{"formula": "dissociation of adsorbed CH2NHC into adsorbed CHNHC and H on Ru(10-11)", "xc": "harmonic transition-state theory on RPBE//rev-vdW-DF2", "log10 of the forward rate constant in s⁻¹ (200 °C)": 9.2, "log10 of the forward rate constant in s⁻¹ (300 °C)": 9.9, "log10 of the forward rate constant in s⁻¹ (400 °C)": 10.4, "log10 of the backward rate constant in s⁻¹ (300 °C, per site at unit coverages)": 7.2}
{"formula": "dissociation of adsorbed CH2C into adsorbed CHC and H on Mo(321)", "xc": "harmonic transition-state theory on optB88-vdW//rev-vdW-DF2", "remark": "the same calculation in rev-vdW-DF2 missed its lab check on barriers", "log10 of the forward rate constant in s⁻¹ (200 °C)": 8.8, "log10 of the forward rate constant in s⁻¹ (300 °C)": 9.6, "log10 of the forward rate constant in s⁻¹ (400 °C)": 10.2, "log10 of the backward rate constant in s⁻¹ (300 °C, per site at unit coverages)": 2.4}